We ran OFR2 on Ta₄Cr (space group R3̄m) and found that its density of states within about 0.2 eV of the Fermi energy is 1.108 states/eV per atom.
When Na₂LiPSe₄ (space group I4̄) is calculated with LDA, the enthalpy of formation is -0.78 eV per atom.
We ran TPSS on ordered Sc₀.₂₅Ga₀.₅Al₀.₂₅N (space group Pmm2) and found that its conduction-band effective mass is 0.27 m₀.
We ran r2SCAN+D3(BJ)-ATM on LaScIn2N4 (space group C2/m) and found that its volume per atom is 13.8 Å³ per atom.
We ran r2SCAN+rVV10 on MoTiSe₄ (space group P6̄m2) and found that its lowest zone-center optical phonon frequency (negative if imaginary) is 22.81 cm⁻¹.
When Ga₃AlN₃Sb (space group Cm) (ε_biax = -2.4% in the (001) plane) is calculated with HSE06 (remark: doubtful), the calculated E_gap is 0.21 eV.
We ran rVV10 on Ti₃TaSe₆Te₂ (space group P2/m) (remark: without LO-TO splitting) and found that its top zone-centre optical mode is 288 cm⁻¹.
We ran r2SCAN+SOC on PdIn (space group R3̄m) and found that its volume per atom is 18.2 Å³ per atom.